crystal  symmetry  case  theory  remark  result
W₃Te₄  #176  -  HSE  -  volume 23.8 Å³ per atom
Mn₃CdN  #221  keeping the Mn₃ZnN lattice  PET-OMat-S (machine-learned potential)  -  lowest optical phonon at the zone centre (negative if imaginary) 166.4 cm⁻¹
Mn3Fe  Pm-3m  -  RPA@r²SCAN  doubtful  energy of mixing from Fe and Mn in the Fm-3m structure -0.359 meV/atom
ThTlInF6  P-6  +3% biaxial strain in the (0001) plane  r²SCAN  -  lowest optical phonon at the zone centre (negative if imaginary) -34.15 cm⁻¹; mean electronic relative permittivity 3.250; long-wavelength refractive index (mean over directions) 1.803
Sn₂Zn₃O₅  #160  -  SevenNet-0 (machine-learned potential)  without LO-TO splitting  top optical phonon 501 cm⁻¹
PbSi₅C₄Ge₂  #156  -  SevenNet-0 (machine-learned potential)  doubtful: it relaxed to a cell whose proportions differ from the given one's by over 8%  elastic constant C44 28.62 GPa; Poisson's ratio (Hill average) 0.322; longitudinal speed of sound in a polycrystal 5.107 km/s; transverse speed of sound in a polycrystal 2.618 km/s; elastic Debye temperature 354.4 K
K₂HfTaO₆  #225  -  GGA-PBEsol  -  lowest optical phonon at the zone centre (negative if imaginary) 146.8 cm⁻¹
K₂YO₆Br  #225  -  GGA-PBEsol  -  energy of formation -1.38 eV per atom